Simulation summary

At the RPBE on r2SCAN geometries level, interstitial silicon diffusion in Ta (space group Im3̄m) (remark: not checked against measurements; activation energies built on it missed their lab check) shows an activation energy for migration in three dimensions of 0.44 eV.

At the r2SCAN+rVV10 level, a neutral Sb atom on Ge's site in Ge(001)-(2×1):Cl (cell cross-section 1.28 nm² parallel to the surface) (remark: this method missed its lab check) shows a sixth-layer segregation energy, referenced to the ninth layer, negative if favourable of -0.07 eV and a segregation energy from the ninth atomic layer to the top atomic layer, with that site's Cl gone to the gas as ½ Cl2 (negative if favourable) of 0.09 eV.

According to ωB97M-V/SMD//B3LYP-D4, the oxidation by aqueous Br₂ of the Si–Si bond in silicon modeled as a Si(SiH₃)₂(OH)–SiH₃ cluster (oxidation in a single elementary step, 1 molar etchant, 3 more waters included explicitly) (remark: this method missed its lab check) has an electronic energy of the transition state relative to the separated reactants (2 Si-Br bonds form, Si-Si breaks and Br-Br breaks) of 10.2 kJ/mol and an E_elec(PC) rel. to isolated reactants of -396.2 kJ/mol.

At the DFT-r2SCAN level, non-polar orthorhombic (Pbcn) HfO2 with Zr on 25% of the cation sites, with the dopants filling adjacent cation planes in turn, normal to the polar phase's c axis (Hf₂₄Zr₈O₆₄ supercell, cell shape and volume relaxed to zero stress) (remark: not checked against measurements) shows an energy difference from the polar Pca2_1 phase, E − E(Pca2_1) of 33.4 meV per formula unit.